Calculated properties

SrCa2SSe2 (Immm), -1.2% biaxial strain in the (001) plane; HSE06 (remark: without LO-TO splitting); top optical phonon: 235 cm⁻¹
SrZnSbH (P3m1); MACE-MPA-0 (machine-learned potential) (remark: without LO-TO splitting); top optical phonon: 1189 cm⁻¹